With LC-ωPBE, we obtain for Cd substituting for V in CaV2O6 (C2/m) (1 in 6) a computed HOMO-LUMO gap of 4.790 eV, a net spin magnetisation per cell of 3 Bohr magnetons and a maximum local spin moment of 1.184 Bohr magnetons.
Calculations on a neutral arsenic monovacancy (VAs) (next to 3 Sc and 3 Y) in rhombohedral Sc3Y5As8 (R-3m) (32-atom simulation cell) with PBEsol0 (remark: doubtful) yield a computed HOMO-LUMO gap of 0.000 eV, a net spin magnetisation per cell of 0.000 Bohr magnetons and a maximum local spin moment of 0.000 Bohr magnetons.
Calculations on Ag3PSe4 (I-42m) with vdW-DF2 yield a computed HOMO-LUMO gap of 0.000 eV.
Calculations on galena (PbS) (Fm-3m) with PBEsol+SOC yield a computed HOMO-LUMO gap of 0.000 eV.